Computed values

Compound, Space group, System, Theory, Result
francium rubidium vanadium telluride (FrRb2VTe4), I-42m, keeping the FrRb2TaTe4 lattice, SOGGA11, mean electron effective mass 1.44 electron masses
Ta5CrMn6, Immm, -, r2SCAN, density of states within about 0.4 eV of the Fermi level 0.543 states/eV per atom
Ba-Zn-Sn compound Ba2Zn2Sn, C2/c, keeping the Ba2Au2Sn lattice, PBEsol, density of states within about 0.2 eV of the Fermi level 0.710 states/eV per atom
bismuth indium chloride (BiInCl6), R-3, -, BEEF-vdW, shear modulus (Hill average) 14.23 GPa; Young's modulus (Hill average) 35.45 GPa; elastic constant C11 38.92 GPa; elastic constant C12 9.17 GPa; elastic constant C13 17.91 GPa